First-principles data

The complex formed by Zn on a lattice site and Te on a lattice site (Zn_{Si}–Te_{Si}) in diamond cubic Si (most stable geometry for each charge state) was studied in HSE06 (remark: a charge isn't stable at this strain), where its (+1/0) transition level above the valence band maximum under -2% biaxial (001) in-plane strain, for the lowest-energy orientation equals -0.003 eV, its (+1/0) transition level above the valence band maximum under +2% biaxial (001) in-plane strain, for the lowest-energy orientation equals -0.065 eV and its CTL (+1/0) from the valence band edge at -1% strain, [110] uniaxial loading, most favourable orientation equals -0.008 eV.